Calculated properties

Q: What does r²SCAN give for CaPd3ZnAl [P2/m] (lattice parameters set to CaNi3ZnAl values)?
A: The average nearest-neighbour interatomic distance is 2.473 Å and the Pd-site bond distance averaged over the first neighbor shell is 2.664 Å.

Q: What does r²SCAN give for FeB [Pnma] (on the lattice of VB)?
A: The average nearest-neighbour interatomic distance is 1.989 Å and the average nearest-neighbor distance at the 7-coordinate Fe site is 2.244 Å.

Q: What does r²SCAN give for GeSiO4 [Cmmm] (+2% (001) biaxial strain, out-of-plane dimension fixed)?
A: The average nearest-neighbour interatomic distance is 1.825 Å, the minimum distance from Ge to its nearest neighbors is 1.863 Å and the maximum first-shell Ge–neighbour separation r_max is 1.970 Å.

Q: What does r²SCAN give for Cs4Br3I [Cmmm] (on the lattice of Fr4Br3I)?
A: The average nearest-neighbour interatomic distance is 3.755 Å and the average nearest-neighbor distance at the 6-coordinate Cs site is 3.797 Å.

Task: estimate the r²SCAN result for ZrSc2Pt3Pd3In3 [Imm2] (+2% (100) biaxial strain, out-of-plane dimension fixed).
Answer: average nearest-neighbour interatomic distance 2.850 Å, minimum distance from Pt to its nearest neighbors 2.826 Å and maximum first-shell Pt–neighbour separation r_max 2.923 Å

Task: estimate the r²SCAN result for AgHg2InSe4 [I-42m] (-3% (001) biaxial strain, out-of-plane dimension fixed).
Answer: average nearest-neighbour interatomic distance 2.586 Å, minimum distance from Ag to its nearest neighbors 2.581 Å and maximum first-shell Ag–neighbour separation r_max 2.581 Å

Q: What does r²SCAN give for B5N3PAs [Imm2] (+4.5% (100) biaxial strain, out-of-plane dimension fixed)?
A: The average nearest-neighbour interatomic distance is 1.765 Å, the minimum distance from As to its nearest neighbors is 1.983 Å and the maximum first-shell As–neighbour separation r_max is 2.030 Å.

Q: What does r²SCAN give for AuCoSe2 [P6_3/mmc] (lattice parameters set to AuCoS2 values)?
A: The average nearest-neighbour interatomic distance is 2.266 Å and the average nearest-neighbor distance at the 4-coordinate Se site is 2.266 Å.

Q: What does r²SCAN give for TaNbAl4 [F-43m] (on the lattice of ZrNbAl4)?
A: The average nearest-neighbour interatomic distance is 2.749 Å and the average nearest-neighbor distance at the 16-coordinate Ta site is 3.086 Å.

Q: What does r²SCAN give for BaBi2O6 [P-31m] (lattice parameters set to SrBi2O6 values)?
A: The average nearest-neighbour interatomic distance is 2.152 Å and the average nearest-neighbor distance at the 6-coordinate Ba site is 2.621 Å.

Task: estimate the r²SCAN result for Rb3InH6 [Fm-3m] (lattice parameters set to Rb3RhH6 values).
Answer: average nearest-neighbour interatomic distance 2.190 Å and average nearest-neighbor distance at the 6-coordinate In site 1.897 Å

Task: estimate the r²SCAN result for Ag5Y [P4/mmm] (lattice parameters set to Mg5Y values).
Answer: average nearest-neighbour interatomic distance 3.112 Å and Ag-site bond distance averaged over the first neighbor shell 3.213 Å

Q: What does r²SCAN give for In3B2As5 [Imm2]?
A: The average nearest-neighbour interatomic distance is 2.273 Å, the unit cell dimension a is 3.869 Å, the unit cell dimension b is 19.40 Å, the c is 5.774 Å and the average nearest-neighbor distance at the 4-coordinate In site is 2.611 Å.

Task: estimate the r2SCAN+D3(BJ) result for AsOF [Pna2_1] (ε = +3% along [001], all other strain components zero).
Answer: average nearest-neighbour interatomic distance 1.768 Å, minimum distance from O to its nearest neighbors 1.773 Å and maximum first-shell O–neighbour separation r_max 1.801 Å

Task: estimate the r²SCAN result for Al2TeSe4 [I4/m] (ε = -3% along [110], all other strain components zero).
Answer: average nearest-neighbour interatomic distance 2.470 Å, minimum distance from Te to its nearest neighbors 2.830 Å and maximum first-shell Te–neighbour separation r_max 2.837 Å

Task: estimate the r²SCAN result for Ti2Ni2Cu2InAl [P-4m2] (lattice parameters set to Ti2Pt2Cu2InAl values).
Answer: average nearest-neighbour interatomic distance 2.652 Å and average nearest-neighbor distance at the 13-coordinate Ni site 2.828 Å

Task: estimate the r2SCAN+D3(BJ) result for BiIn2SbTe6 [Pm] (+3% (001) biaxial strain, out-of-plane dimension fixed).
Answer: average nearest-neighbour interatomic distance 2.994 Å, minimum distance from In to its nearest neighbors 2.912 Å and maximum first-shell In–neighbour separation r_max 3.227 Å

Task: estimate the HSE06 result for InAlGa2P4 [Amm2] (lattice parameters set to InAlGa2As4 values).
Answer: average nearest-neighbour interatomic distance 2.474 Å and average nearest-neighbor distance at the 4-coordinate P site 2.508 Å

Task: estimate the r2SCAN+D3(BJ) result for GeZr4S3Se7 [P3m1] (lattice parameters set to HfZr4S3Se7 values).
Answer: average nearest-neighbour interatomic distance 2.623 Å and average nearest-neighbor distance at the 6-coordinate Ge site 2.605 Å

Task: estimate the PBEsol result for Ca6AgAuAl4 [I4/mmm] (lattice parameters set to Ca6AgAuIn4 values).
Answer: average nearest-neighbour interatomic distance 3.203 Å and average nearest-neighbor distance at the 14-coordinate Al site 3.457 Å

Q: What does r²SCAN give for LaZn [Pm-3m] (lattice parameters set to LuZn values)?
A: The average nearest-neighbour interatomic distance is 2.996 Å and the average nearest-neighbor distance at the 8-coordinate La site is 2.996 Å.

Q: What does r²SCAN give for TiSn2O6 [P-31m] (lattice parameters set to ZrSn2O6 values)?
A: The average nearest-neighbour interatomic distance is 2.070 Å and the average nearest-neighbor distance at the 6-coordinate Ti site is 2.059 Å.

Q: What does r²SCAN give for YLuO2H2 [P-4m2] (on the lattice of LaYO2H2)?
A: The average nearest-neighbour interatomic distance is 2.365 Å and the average nearest-neighbor distance at the 8-coordinate Lu site is 2.357 Å.

Task: estimate the r²SCAN result for TaAsO5 [P4/n] (remark: doubtful: two programs disagree under PBEsol).
Answer: average nearest-neighbour interatomic distance 1.719 Å and average distance d_avg from As to the 4 nearest atoms 1.676 Å

Q: What does rVV10 give for NdHI2 [P6_3/mmc] (+0.75% shear, axes [11-20] and [0001])?
A: The average nearest-neighbour interatomic distance is 2.819 Å, the minimum distance from I to its nearest neighbors is 3.237 Å and the maximum first-shell I–neighbour separation r_max is 3.241 Å.

Q: What does HSE06 give for Na2HgSiS3Te [Cm] (on the lattice of Ag2HgSiS3Te)?
A: The average nearest-neighbour interatomic distance is 2.330 Å and the average nearest-neighbor distance at the 4-coordinate Na site is 2.682 Å.

Task: estimate the r²SCAN result for Na2PH [I4mm] (lattice parameters set to Na2AsH values).
Answer: average nearest-neighbour interatomic distance 2.005 Å and P-site bond distance averaged over the first neighbor shell 1.437 Å

Q: What does r²SCAN give for BaMg5P4 [P-3m1] (ε = +2.25% along [1-100], all other strain components zero)?
A: The average nearest-neighbour interatomic distance is 2.691 Å, the minimum distance from P to its nearest neighbors is 2.593 Å and the maximum first-shell P–neighbour separation r_max is 2.982 Å.

Task: estimate the HSE06 result for BaSr5SSe3Te2 [Cm] (-2.4% uniaxial strain along [100], other dimensions held).
Answer: average nearest-neighbour interatomic distance 3.114 Å, minimum distance from Ba to its nearest neighbors 3.176 Å and maximum first-shell Ba–neighbour separation r_max 3.332 Å

Task: estimate the PBEsol result for WC-type NbN [P-6m2] (+4.5% shear strain between [11-20] and [1-100]).
Answer: average nearest-neighbour interatomic distance 2.199 Å, minimum distance from N to its nearest neighbors 2.199 Å and maximum first-shell N–neighbour separation r_max 2.235 Å

Q: What does r²SCAN give for NbPt3 [Pm-3m] (on the lattice of NbCo3)?
A: The average nearest-neighbour interatomic distance is 2.547 Å and the average nearest-neighbor distance at the 12-coordinate Pt site is 2.547 Å.

Q: What does r²SCAN give for chalcopyrite lithium indium ditelluride (+2.4% (110) biaxial strain, out-of-plane dimension fixed)?
A: The average nearest-neighbour interatomic distance is 2.824 Å, the minimum distance from In to its nearest neighbors is 2.829 Å and the maximum first-shell In–neighbour separation r_max is 2.836 Å.